With r2SCAN, we obtain for Mg2ZnZr (P4mm) an enthalpy of formation of -0.12 eV/atom.
Calculations on Au5Sc6 (Immm) with r2SCAN yield an enthalpy of formation of -0.75 eV/atom.
Calculations on Nb2RuZr (Immm) with r2SCAN yield an enthalpy of formation of -0.30 eV/atom.
With r2SCAN, we obtain for AgAu3Si (Amm2) an enthalpy of formation of 0.06 eV/atom.
Calculations on TiNi6Al (P4/mmm) with r2SCAN yield an enthalpy of formation of -0.45 eV/atom.
With r2SCAN, we obtain for MgPtZnZr (F-43m) an enthalpy of formation of -0.72 eV/atom.
With r2SCAN, we obtain for Ga2Ni6Y3 (Im-3m) an enthalpy of formation of -0.52 eV/atom.
With r2SCAN, we obtain for LiBaPu2N4 (Cmcm) an enthalpy of formation of -1.20 eV/atom.